Simulation summary

compound  method  density [g/cm3]  mean nearest-neighbour (NN) spacing [Å]  a-axis lattice constant [Å]  cell parameter along the c axis [Å]  Hf-site bond length averaged over the 6 nearest neighbours [Å]  experimental value
tetragonal strontium hafnate  PBE  7.457  2.199  5.789  8.350  2.093  SrHfO3 (orthorhombic perovskite, Pnma): density = 7.6 g/cm³